{"formula": "an extra F atom in amorphous Ta50N32O18", "case": "mean over cells, most stable site half filled in equilibrium with ideal F2 gas", "xc": "r2SCAN meta-GGA", "remark": "not checked against measurements; a site's energy may be too low, if the glass itself settled; a cell of the glass isn't fully settled; a most stable site has a host atom moved to another place, and a lower one may have been missed; a learned potential made the glass", "base-10 logarithm of the gas pressure in bar at 25 °C": -143.1, "base-10 logarithm of the gas pressure in bar at 100 °C": -112.6, "base-10 logarithm of the gas pressure in bar at 400 °C": -58.6}
{"formula": "additional H atom in a-Ta₅₀Si₂₀N₃₀", "case": "in equilibrium with ideal H₂(g), most favorable site 50% filled, mean across cells", "xc": "r2SCAN meta-GGA", "remark": "not checked against measurements; a learned potential made the glass", "base-10 logarithm of the gas pressure in bar at 25 °C": 1.9, "base-10 logarithm of the gas pressure in bar at 100 °C": 2.9, "base-10 logarithm of the gas pressure in bar at 400 °C": 4.8}
{"formula": "an extra Cl atom in amorphous Ta50N32O18", "case": "mean over cells, most stable site half filled in equilibrium with ideal Cl2 gas", "xc": "PBEsol on rescaled r²SCAN geometries", "remark": "not checked against measurements; a cell of the glass isn't fully settled; a most stable site has a host atom moved to another place, and a lower one may have been missed; a learned potential made the glass", "base-10 logarithm of the gas pressure in bar at 25 °C": -51.5, "base-10 logarithm of the gas pressure in bar at 100 °C": -39.3, "base-10 logarithm of the gas pressure in bar at 400 °C": -17.8}